Q: What does r2SCAN on r2SCAN+rVV10 geometries give for a surface Al atom (bonded to 11 Al, and to Zn of the adsorbate; 2.3 Å below the adsorbate-free surface's top heavy atom; one of 2 alike) beside the adsorbed product of the step ZnEt* → Zn* + Et* (earlier: ZnEt2 dissociates at its bond to Et) on bare Al(111) (coverage 0.91 per nm²) (remark: the product may have lower forms)?
A: The initial-state Bader charge of Al (no core hole) is 0.10 e and the Bader charge of Al with the core hole (hole charge included) is -1.56 e.

Task: estimate the r²SCAN result for the Ca(Al)-F(O) complex in sapphire (Al2O3) (defect charge of 0).
Answer: 2-atom average of the Al net atomic charge (Bader) at 2.4 Å from the defect center 2.50 e, 2-atom average of the O net atomic charge (Bader) at 2.4 Å from the defect center -1.64 e, 2-atom average of the O net atomic charge (Bader) at 2.6 Å from the defect center -1.65 e, Bader charge on a single Al atom at 2.6 Å from the defect centre 2.51 e, Bader charge on a single O atom at 2.7 Å from the defect centre -1.62 e and Bader charge on a single O atom at 2.8 Å from the defect centre -1.68 e

Task: estimate the r2SCAN on r2SCAN+rVV10 geometries result for an Al atom (bonded to 3 H and N, and to 3 Mo of the surface) of intact adsorbed AlH3(NMe3) on adsorbate-free Mo(110) (surface concentration Γ = 0.89 nm⁻²) (remark: at best metastable, as a reacted form is lower).
Answer: initial-state Bader charge of Al (no core hole) 1.96 e, Bader charge of Al with the core hole (hole charge included) 1.21 e and Bader electrons gained by the adsorbate upon core-hole creation (overestimates the charge transfer) 1.27

Task: estimate the r²SCAN result for the Al(Hf)-Ba(Hf) complex in monoclinic HfO2 (charge -3, atom: Al with 5 O at 1.78 to 2.01 Å, part of the defect).
Answer: ground-state partial charge on aluminum from Bader analysis 2.51 e